First-principles data

Ca6InGaO2 in Fm-3m / optB88-vdW / density of states within about 0.4 eV of the Fermi level: 0.571 states/eV per atom / highest zone-centre vibration of the computed cell: 336.4 cm⁻¹
arsenic in P-3m1 / optPBE-vdW / density of states within about 0.4 eV of the Fermi level: 0.123 states/eV per atom / highest zone-centre vibration of the computed cell: 288.9 cm⁻¹